(110) Cr2As surface (P4/nmm), outermost layer Cr, subsurface CrAs; r2SCAN; workfunction 3.8 eV
HfZrO4 (Cmmm), native Zr interstitial (Zr_i); r2SCAN with HSE06 band edges (remark: further charges may be stable); trap level Et − Ev (+4/+3) 3.54 eV; trap depth Ec − Et (+4/+3) 1.75 eV; trap level Et − Ev (+3/+2) 3.58 eV; trap depth Ec − Et (+3/+2) 1.72 eV; trap level Et − Ev (+2/0) 4.36 eV; trap depth Ec − Et (+2/0) 0.93 eV